Calculated properties

At the Boltzmann equation in PET-OMat, on a structure that the potential relaxed and DFT didn't level, alpha-manganese molybdate (temperature: 300) (remark: without scattering by spins) shows a mean phonon thermal conductivity κph at room temperature from the Peierls-Boltzmann equation with a learned interatomic potential of 1.34 W/mK, a maximum directional lattice thermal conductivity κ_lat at room temperature (BTE with MLIP force constants) of 1.46 W/mK, a lowest principal lattice thermal conductivity (LTC) at room temperature from a phonon BTE calculation with a machine learning potential (MLP) of 1.17 W/mK, a κL anisotropy (max/min) at room temperature from the phonon BTE with an ML potential of 1.24, a mean lattice contribution to the thermal conductivity at room temperature with all elements monoisotopic (Boltzmann equation, machine-learnt potential) of 1.34 W/mK and an a-axis lattice thermal conductivity at room temperature (BTE, machine-learned potential) of 1.43 W/mK.
At the DD-r2SCANH with spin-orbit coupling level, Mg2ZnS3 (Cc) shows a computed E_gap of 5.1 eV.
According to r2SCAN+U with the gap of HSE06, with independent particles, Zn2V4O9 (C2/c) has a film k at 248 nm of 0.68 and a refractive index n of the film at 248 nm of 2.84.
According to DFT-r2SCAN, PdTiF6 (R-3) has a phonon mean free path at 50% cumulative lattice thermal conductivity at room temperature (BTE, r2SCAN) of 22.5 nm and a relative weight of four-phonon processes in the scattering of heat-conducting phonons at room temperature (r2SCAN Boltzmann transport) of 18.0 %.
At the r2SCAN+D4 level, HfHgS2 (R-3m) (remark: with spin-orbit coupling) shows a formation energy with respect to competing phases of 50 meV per atom.
At the r2SCAN+rVV10 level, ReSeTe (F-43m) shows a ΔEf of -0.3 eV atom⁻¹.
At the DFT-r2SCAN level, Gd5O12Ru2 (C2/m) shows an absorption length at 30.4 nm (TDDFT) of 12.4 nm, an absorption length at 58.4 nm (TDDFT) of 9.9 nm, a TDDFT reflectance at 30.4 nm of 2.54 % and a TDDFT reflectance at 58.4 nm of 5.1 %.
According to DFT-HSE06, Ba3NSn (P2_1/c) has a volume per atom of 34 Å^3/atom.